Calculated properties

formula; case; functional; remark; initial-state Ga 1s core-level binding energy shift relative to the Ga average in the defect-free film [eV]; initial-state gallium 1s core-electron binding energy minus that of the same atom without the defect [eV]
a-InGaZnO4; "Ga atom (bonded to 5 O; 3.85 Å from the defect) at an O vacancy holding two H (charge +2; as one H on metal and a hydroxyl; the missing O was bonded to 2 In, 1 Ga and 1 Zn; nearest metals Ga at 2.0 Å, In at 2.2 Å, Zn at 2.5 Å, In at 2.5 Å and Zn at 3.2 Å)"; r2SCAN; "not checked against measurements; a learned potential made the glass; without the cell's charged background, about 0.2 eV higher per unit of positive charge; with the core hole its sign may differ"; 0.05; 0.02